r2SCAN predicts that hexagonal RbZn$_{3}$F$_{9}$ (space group P6/mmm, #191) has a formation energy of -2.28 eV/atom.